DFT results

At the r²SCAN+rVV10 with HSE06 band edges level, the tetragonal scandium phosphate (110)/monoclinic zirconia(110) heterojunction shows a barrier height for holes going from the film to the substrate of -0.877 eV and a barrier height for electrons going from the substrate to the film of 0.630 eV. At the r²SCAN+rVV10 with HSE06 band edges level, the tetragonal zinc antimonate (101)/rhombohedral alumina(01-12) heterojunction shows a barrier height for holes going from the film to the substrate of 0.196 eV and a barrier height for electrons going from the substrate to the film of -5.19 eV.